Calculated properties

a free-standing (111) slab of polar orthorhombic (Pca21) ZrO2 with 5 cation layers (polar c axis, coverage of 2 H2O per 46 Å² on each face) was studied in r2SCAN+rVV10 (remark: not checked against measurements), where its energy of the uncleaved crystal above the bulk monoclinic phase (space group P21/c) equals 34.8 meV per cation. Within LDA on r2SCAN+rVV10 geometries, a free-standing (100) slab of polar orthorhombic (Pca21) Hf0.5Zr0.5O2 with 2 cation layers (polar axis: c, ordering: alternate Hf and Zr planes, adsorbates: none, face labels: by as-cut polarization) (remark: not checked against measurements) is found to have an energy of the uncleaved crystal above the bulk monoclinic phase (space group P21/c) of 43.3 meV per cation.